Mn8Zn7Mg20O35 [R-3, No. 148] was studied in DFT (r2SCAN), where its formation enthalpy equals -2.44 eV per atom.
The (01-12) surface plane of BaBON [R-3c, No. 167] was studied in DD-RSH-CAM, as a correction to r2SCAN (remark: about 1.4 eV more on a face of like energy; the crystal distorts in a learned potential), where its EA (DD-RSH-CAM) equals -1.32 eV and its DD-RSH-CAM ionization potential of the most stable surface equals 3.87 eV.
MgHfB2O6 [R-3, No. 148] was studied in hybrid DFT (HSE06), where its calculated energy band gap equals 6.79 eV.
Within DFT (r2SCAN), FeW2B2 [Immm, No. 71] is found to have a mean atomic volume of 10.3 A^3/atom.
β′-MoO3 [P21/c] was studied in r2SCAN+U+rVV10, where its bulk modulus B0 equals 46 GPa.
Ag3KO4 [Pm-3n, No. 223] was studied in DFT (r2SCAN), where its calculated energy band gap equals 0.00 eV.
Within r2SCAN+rVV10, Gd3La [P6_3/mmc, No. 194] is found to have a magnetic moment per atom of 6.13 μ_B/atom.
The (0001) surface plane of 3R-InSe was studied in r2SCAN+rVV10, where its surface energy σ equals 0.13 J m⁻².
Within DFT (r2SCAN), Cu9Mg16Si2 [P312, No. 149] (NSP calculation) is found to have a mean atomic volume of 16.9 A^3/atom.
The (110) surface plane of Be2Cu2Ni [P4/mbm, No. 127] (NSP calculation) was studied in DFT (r2SCAN), where its electron work function equals 4.68 eV.
Within DFT (r2SCAN), the (0001) surface of V3Ga2N2 [P-6m2] is found to have a surface energy σ of 1.35 J m⁻².
When Cd (P63/mmc) is measured, the work function is 4.12 eV. The (10-10) surface plane of hcp Cd was studied in r2SCAN+rVV10, where its electron work function equals 4.11 eV.
Within r2SCAN+rVV10, Zn4Mg4P12ON24 [R3m, No. 160] is found to have a ρ of 3.46 g/cc, an energy above the convex hull of competing phases of 38 meV/atom and a cohesive energy of the solid of 4.71 eV per atom.
BiSbO2S [Pnma] was studied in r2SCAN+D4, where its calculated minimum vertical gap between the valence and conduction bands equals 2.75 eV.
ErCl2 [R3m, No. 160] was studied in hybrid DFT (HSE06) (remark: 4f levels left out), where its calculated energy band gap equals 1.37 eV.
Within PBE0, Ti8La2Ca5O24 [Pm, No. 6] is found to have a formation enthalpy of -3.33 eV per atom.